According to PET-OMAD-S (machine-learned potential), SnSi7C8 (P3m1, trigonal) (+1.6% (0001) biaxial strain, out-of-plane dimension fixed) has an E_strained − E_unstrained of 9.070 meV per atom and an average in-plane stress (tensile positive) of 7.944 GPa.
According to GGA-PBEsol, monoclinic HfO2 (P21/c) (+1.5% biaxial strain in the (001) plane) (remark: doubtful) has a hole eff. mass (directional harmonic avg.) of 2.485 m0.
At the GGA-PBE level, the platinum palladium germanide Pt3Pd5Ge8 (Pm, monoclinic) (biaxially strained by -0.5% in the (100) plane) shows a lattice constant a of 5.846 Å, a b of 3.660 Å, a c-axis length of 12.45 Å, a mass per unit volume of 10.58 g cm⁻³, an average nearest-neighbor distance of 2.517 Å and a shortest bond length from Pd to its first coordination sphere of 2.512 Å.
According to PET-OMat-S (machine-learned potential), HfSi2O6 (C222, orthorhombic) (+5.4% [100]/[010] shear strain) has an E_strained − E_unstrained of 3.635 meV per atom and a shearing stress (τ) of 1.345 GPa.